Simulation summary

At the optB86b-vdW level, LiCl (lithium chloride) (space group P4/nmm) shows a magnetization M of 0.00 μB/atom.